Calculated properties

## Fr3CrO4F (I4/mcm)
DFT-r2SCAN results
density ρ: 6.34 g/cm3
formation energy ΔE_cp relative to the most competing phases: -6 meV atom⁻¹